Simulation summary

monoclinic Hf0.5Zr0.5O2 (P21/c), lattice-matched to the polar phase's (111) plane under -1% biaxial strain, own minimum-energy orientation, cation disorder from a single Hf16Zr16O64 SQS
functional: r2SCAN+rVV10
remark: the monoclinic phase is strongly distorted
mean Born effective charge of Hf: 5.23 e
mean Born effective charge of Zr: 5.29 e
mean Born effective charge of O: -2.63 e